We ran LAK on r²SCAN geometries on a Ga atom (bonded to 4 O; 2.74 Å from the defect) at interstitial H (charge -1; as a hydroxyl; nearest metals Ga at 2.4 Å, In at 2.6 Å, In at 2.7 Å, Ga at 2.7 Å and Ga at 2.9 Å) in underdense amorphous InGaZnO4 of density 5.53 g/cm³ (remark: such values missed their lab check; a learned potential made the glass; metals trap two of the electrons, and in HSE06 such forms are almost never as stable as charge +1; the sign means little, as η is near 1) and found that its nuclear quadrupole coupling constant C_Q of ⁷¹Ga is 13.2 MHz.